DFT results

r2SCAN+rVV10 run on Sr2LaSe3 (P-3m1, #164) finished: permittivity at 633 nm (ε1) = 2.3, permittivity at 633 nm (ε2) = 3.1
DFT (r2SCAN) run on ScPd4In (C2/m, #12) finished: permittivity at 633 nm (ε1) = -4.1, permittivity at 633 nm (ε2) = 20
DFT (r2SCAN) run on CaRh2Zn3 (P6/mmm, #191) finished: permittivity at 633 nm (ε1) = -4.8, permittivity at 633 nm (ε2) = 15
DFT (r2SCAN) run on Y2VZnN (P4/mmm) finished: permittivity at 633 nm (ε1) = 0.48, permittivity at 633 nm (ε2) = 21
DFT (r2SCAN) run on TaNbPd4 (Pmmm) finished: permittivity at 633 nm (ε1) = 5.9, permittivity at 633 nm (ε2) = 21
DFT (r2SCAN) run on NbZn7 (Fm-3m, #225) finished: permittivity at 633 nm (ε1) = 5.3, permittivity at 633 nm (ε2) = 15
DFT (r2SCAN) run on Ta2Ru3In (P4/mmm, #123) finished: permittivity at 633 nm (ε1) = 17, permittivity at 633 nm (ε2) = 23
DFT (r2SCAN) run on YZr2 (Cmcm, #63) finished: permittivity at 633 nm (ε1) = -4.2, permittivity at 633 nm (ε2) = 24